First-principles data

* Cu3AgIn4Te8 [Cm, No. 8]: HSE06 hybrid DFT (remark: doubtful: it includes the strain energy of another functional's geometry) ΔE_mix vs. Pmn21 AgInTe2 and Pmn21 CuInTe2 2.318 meV atom⁻¹
* CuAg3In4Te8 [Cm, No. 8]: HSE06 hybrid DFT (remark: doubtful: it includes the strain energy of another functional's geometry) ΔE_mix vs. Pmn21 AgInTe2 and Pmn21 CuInTe2 2.103 meV atom⁻¹